Simulation summary

## γ-TiAl (space group P4/mmm), +2.4% shear strain between [001] and [110]
DFT (r2SCAN) results
average nearest-neighbour interatomic distance: 2.806 Å
distance from titanium to the closest atom in its first coordination shell: 2.806 Å
longest Ti–X distance (X = first-shell neighbor): 2.875 Å